crystal & system & theory & remark & result \\
\hline
gas-phase dissociation SnCp → Sn + Cp & - & r2SCAN-D4//ωB97X-D3(BJ) & not checked against measurements; an atom's spin-orbit lowering may be too small & BDE at 0 K 2.35 eV \\
the aqueous cleavage of the In-O bond of In(OH)2(H2O)-OSn(OH)3 (a cluster model of an oxide of In, Ga, Zn or Sn, such as IGZO or ITO) by water & 3 further explicit waters, in pure water, hydrolysis & ωB97M-V/SMD//B3LYP-D4 & this method missed its lab check; includes the metal's uptake of water; the metal may hold too few waters; forms with a further bridge, which can be much lower, were left out & relative Gibbs energy of the pre-reactive complex (25 °C, separated reactants as zero) -80.7 kJ/mol; activation free energy ΔG‡ for breaking the In-O bond at 25 °C (referenced to infinitely separated reactants) -44.0 kJ/mol; Gibbs energy ΔG of the post-reactive complex relative to the reactants at infinite separation (25 °C) -45.6 kJ/mol \\
gas-phase dissociative ionization e⁻ + ZrCl3(OEt) → ZrCl3 + OEt⁺ (rearranged) + 2 e⁻ & - & PBE0-D3(BJ)//ωB97X-D3(BJ) & not checked against measurements & thermochemical onset at 0 K 11.23 eV \\
short-circuited TiC(111)/AlN(0001)/TiC(111) capacitor with a wurtzite film and C-terminated electrodes & 8 cation layers thick, rock-salt TiC strained to match the film, abrupt interfaces, single domain & r2SCAN+rVV10 & not checked against measurements & Pz(mid-film structure) − Pz(layered hexagonal) at zero field 141.6 μC/cm²; electric displacement field at the center of the film 148.0 μC/cm²; perpendicular strain ε⊥ at the centre of the film, measured from bulk with the same in-plane lattice 0.5 %; bulk-averaged out-of-plane polar cation–anion offset Δz_bulk 0.59 Å \\
adsorbed Cu 3-mer on O-modified Mo(110) (2×1 adlayer, θ = 1/2, threefold-coordinated sites) & no chemical reaction with the support & r2SCAN+rVV10 & this method missed its lab check & energy of the heaped or upright form less the flat-lying form 1.23 eV \\
bare (010) surface of NiSi (space group Pnma, b < a and b < c) & surface Ni atom (bonded to 4 Si, and to O of the adsorbate; 0.1 Å above the adsorbate-free surface's top heavy atom) beside intact adsorbed RuO4, coverage 0.89 × 10¹⁴ cm⁻² & r2SCAN ΔSCF on r2SCAN+rVV10 geometries & its lab check passed, but had no case like this; the thin slab distorts; the surface is metastable, as it has a lower form; partly dissociated, with a bond stretched by over 18%; its calibration, in a metal, may not carry over; at best metastable, as a reacted form is lower & Ni 2p3/2 binding energy (referenced to the Fermi level, calibrated to one measured line) 853.40 eV \\
elementary step MoNCl* → MoCl* + N* over Mo/N-terminated β-Mo2N(001) & - & harmonic transition-state theory on RPBE//rev-vdW-DF2 & the surface itself rearranges & log10 of the forward rate constant in s⁻¹ at 200 °C 2.9; log10 of the forward rate constant in s⁻¹ at 300 °C 4.6; log10 of the forward rate constant in s⁻¹ at 400 °C 5.9; log10 of the reverse reaction rate per site in s⁻¹ at unit coverages and 300 °C 7.4 \\
bare Si(100), with buckled dimers (p(2×2)) & surface Si atom (bonded to 3 Si, and to S of the adsorbate; 0.5 Å below the adsorbate-free surface's top heavy atom) beside intact adsorbed EtSH, coverage 0.85 per nm² & r2SCAN+rVV10 & at best metastable, as a reacted form is lower & minimum Si–Si bond length 2.36 Å; longest Si–Si bond 2.41 Å; length of the Si-S bond to the adsorbed species 2.31 Å \\